crystal; system; theory; remark; result
InAs (F-43m) with Sn on 6.25% of the In sites (1.1×10²¹ cm⁻³); periodic array of neutral dopants, at the undoped r2SCAN+rVV10 lattice, no spin-orbit coupling; LAK on r²SCAN geometries; "not checked against measurements; the sampled k-points may miss some valleys"; Fermi energy EF above the conduction-band minimum (CBM) 1.228 eV
R3m InGaZnO4 with 11.1% of the Ga atoms replaced by Sn (1.4×10²¹ cm⁻³); crystalline, separate Ga and Zn layers, periodic dopants (q = 0), undoped r2SCAN cell, w/o SOC; r²SCAN; not checked against measurements; "EF − EC (rigid-band approximation, undoped host at the same electron concentration) 1.338 eV; density of states at the Fermi energy for a rigid-band model of the pristine host with equal electron density 2.1e+21 per eV per cm³"
As-substituted 3C-SiC (F-43m) at a doping level of 3.0×10²¹ atoms/cm³ (6.25% of C lattice positions); neutral dopants in a periodic supercell, undoped r2SCAN lattice parameters, without SOC; r²SCAN; not checked against measurements; EF − EC (undoped host with the same number of electrons in jellium) 0.963 eV
Si3Ge (space group P-4m2) with substitutional P occupying 0.694% of the Si sublattice (2.5×10²⁰ atoms/cm³); ordered alloy, periodic array of neutral dopants, site beside 4 Si, at the undoped r2SCAN lattice, site symmetry -42m, no spin-orbit coupling; r²SCAN; "not checked against measurements; another form is close in energy, and other methods may prefer it; the sampled k-points may miss some valleys"; EF − EC (undoped host with the same number of electrons in jellium) 0.252 eV
Si-doped ZnO (P63mc, 2.78% of Zn sites substituted, 1.2×10²¹ cm⁻³); neutral dopants in a periodic supercell, undoped r2SCAN lattice parameters, without SOC; TASK on r²SCAN geometries; not checked against measurements; Fermi energy EF above the conduction-band minimum (CBM) 1.610 eV
GaAs (F-43m) with Ge on 3.12% of the Ga sites (6.9×10²⁰ cm⁻³); periodic array of neutral dopants, at the undoped r2SCAN lattice, no spin-orbit coupling; r²SCAN; "not checked against measurements; the sampled k-points may miss some valleys"; EF − EC (undoped host with the same number of electrons in jellium) 0.744 eV
Si-doped GaN (P63mc, 2.78% of Ga sites substituted, 1.2×10²¹ cm⁻³); neutral dopants in a periodic supercell, undoped r2SCAN lattice parameters, without SOC; r²SCAN; not checked against measurements; "EF − EC (rigid-band approximation, undoped host at the same electron concentration) 1.338 eV; density of states at the Fermi energy for a rigid-band model of the pristine host with equal electron density 2e+21 per eV per cm³"
3C-SiC (F-43m) with Te on 1.56% of the Si sites (7.6×10²⁰ cm⁻³); periodic array of neutral dopants, at the undoped r2SCAN lattice, no spin-orbit coupling; HSE06 on r²SCAN geometries; not checked against measurements; "EF − EC (rigid-band approximation, undoped host at the same electron concentration) 0.658 eV; density of states at the Fermi energy for a rigid-band model of the pristine host with equal electron density 3.9e+21 per eV per cm³"
R3m InGaZnO4 with 25% of the In atoms replaced by Zr (3.1×10²¹ cm⁻³); crystalline, separate Ga and Zn layers, periodic dopants (q = 0), undoped r2SCAN cell, w/o SOC; TASK on r²SCAN geometries; "not checked against measurements; the Fermi level is uncertain"; Fermi energy EF above the conduction-band minimum (CBM) 1.709 eV
β polymorph of Ga2O3 (C2/m) with 6.3×10²⁰ fluorine atoms per cm³ in place of 1.11% of its oxygen atoms; neutral dopants periodically arranged on Cs sites adjoining 3 Ga (including 1 tetrahedral), undoped lattice constants from r2SCAN, SOC omitted; r²SCAN; "not checked against measurements; another form is close in energy, and other methods may prefer it"; Fermi energy EF above the conduction-band minimum (CBM) 0.835 eV
3C-SiC (F-43m) with Sb on 6.25% of the Si sites (3.0×10²¹ cm⁻³); periodic array of neutral dopants, at the undoped r2SCAN lattice, no spin-orbit coupling; HSE06 on r²SCAN geometries; not checked against measurements; EF − EC (undoped host with the same number of electrons in jellium) 1.017 eV
Si3Ge (space group P-4m2) with substitutional P occupying 6.25% of the Ge sublattice (7.5×10²⁰ atoms/cm³); ordered alloy phase, periodic dopants in the neutral charge state, undoped r2SCAN lattice vectors, spin-orbit effects omitted; HSE06 on r²SCAN geometries; "not checked against measurements; the sampled k-points may miss some valleys"; EF − EC (undoped host with the same number of electrons in jellium) 0.409 eV
Ge-doped InAs (F-43m, 5.6×10²⁰ cm⁻³, 3.12% of In sites substituted); non-SOC calculation, ordered array of charge-neutral dopants, undoped r2SCAN+rVV10 cell parameters; HSE06 on r²SCAN geometries; not checked against measurements; "EF − EC (rigid-band approximation, undoped host at the same electron concentration) 1.359 eV; density of states at the Fermi energy for a rigid-band model of the pristine host with equal electron density 3e+21 per eV per cm³"
R3m InGaZnO4 with 25% of the Zn atoms replaced by Ti (3.1×10²¹ cm⁻³); crystalline, separate Ga and Zn layers, periodic dopants (q = 0), undoped r2SCAN cell, w/o SOC; LAK on r²SCAN geometries; "not checked against measurements; the band is ill-defined, so it's taken as rigid; dopant states pin the Fermi level, so the carrier count is an estimate"; Fermi energy EF above the conduction-band minimum (CBM) 1.758 eV
Bi-substituted 3C-SiC (F-43m) at a doping level of 1.5×10²¹ atoms/cm³ (3.12% of Si lattice positions); neutral dopants in a periodic supercell, undoped r2SCAN lattice parameters, without SOC; r²SCAN; not checked against measurements; Fermi energy EF above the conduction-band minimum (CBM) 0.619 eV
aluminum-doped P6₃mc ZnO with 2.08% substitution on the zinc sublattice (8.8×10²⁰ dopant atoms/cm³); neutral dopants in a periodic supercell, undoped r2SCAN lattice parameters, without SOC; TASK on r²SCAN geometries; not checked against measurements; Fermi energy EF above the conduction-band minimum (CBM) 0.976 eV